Simulation summary

SnGeSi (Imma, no. 74)
functional: PET-MAD-S 1.6 (machine-learned potential)
volume: 25.7 Å³ per atom

In2Al3N5 (C2, no. 5)
functional: DFT (PBEsol)
volume: 12.2 Å³ per atom